Computed values

Compound	Space group	Case	Theory	Remark	Result	observed
AlMo2Nb	Cmmm, no. 65	-	r²SCAN	-	width of the hyperbolic range of photon energy 0.00 eV; chroma C* 2; lightness L* 83; redness a* 1; yellowness b* 2; least plasma energy over polarisations 1.34 eV	-
Se5Te	P1, no. 1	(1-10) facet	r²SCAN+rVV10	-	surface energy 0.23 J/m²	-
Al2As4HgSi	Pmn2_1, no. 31	temperature: 300, grain: 50	Boltzmann equation in PET-MAD, on a structure that the potential relaxed and DFT didn't	-	mean lattice thermal conductivity at 300 K by the Boltzmann equation in a learned potential 7.40 W/(m K); lattice thermal conductivity in its best direction at 300 K by the Boltzmann equation in a learned potential 8.26 W/(m K); lattice thermal conductivity in its worst direction at 300 K by the Boltzmann equation in a learned potential 6.80 W/(m K); ratio of the best direction's lattice thermal conductivity to the worst's at 300 K by the Boltzmann equation in a learned potential 1.21; mean lattice thermal conductivity with one isotope of each element at 300 K by the Boltzmann equation in a learned potential 7.43 W/(m K); mean width of the phonons, as a share of their frequency, at 300 K by the Boltzmann equation in a learned potential 0.69 %	-
LuN	Fm-3m	-	r²SCAN	-	formation energy -2.07 eV per atom	formation enthalpy -72.2 kcal/mol, or -1.57 eV/atom (NaCl type)
Y2Zr2O7	Fd-3m	-	r²SCAN	-	density 5.43 g/cm³; energy above competing phases 55 meV/atom; cohesive energy 7.37 eV/atom	-
NiAs-type NiTe	P63/mmc	-	r²SCAN+rVV10	-	shear modulus 36 GPa; Young's modulus 98 GPa	-
Cu2NbO11Ta3	C2/c, no. 15	-	r²SCAN+U	-	density 7.45 g/cm³; energy above competing phases 27 meV/atom	-
N6NbSc5	C2/m, no. 12	-	r²SCAN, for the best-conducting or the mean polarisation	-	energy of the lowest plasmon for the best-conducting or the mean polarisation 1.84 eV	-
Be3Co5GeSi	R3m, no. 160	-	r²SCAN	-	formation energy -0.32 eV per atom	-
SiTe4Tl2	P2_1/c, no. 14	(100) facet	r²SCAN+rVV10	-	ionization energy 4.85 eV	-
Lu5YN4	P-3m1	-	r²SCAN	-	formation energy -1.61 eV per atom	-
CaCu2NaSb2	P4mm, no. 99	-	r²SCAN+rVV10	-	magnetic moment 0.00 μB per atom	-
SbScSe3	R3m, no. 160	-	G0W0 from r²SCAN	-	complexity factor of the holes by G0W0 1.8; hole mass by G0W0, in the lightest direction 0.32 mₑ; hole mass by G0W0, in the heaviest direction 0.69 mₑ; assured complexity factor of the holes by G0W0 1.8; assured density-of-states mass of the holes by G0W0 0.73 mₑ	-
ordered Sn0.125Ge0.875B3	Cm, no. 8	(100) facet	r²SCAN	may be polar	surface energy 1.75 J/m²	-
AlH2SI3	P21	-	HSE	-	calculated least direct gap 4.40 eV	-
HfW2O8	Cmmm	-	r²SCAN+rVV10	the magnetic order is undecided	magnetic moment 0.05 μB per atom	-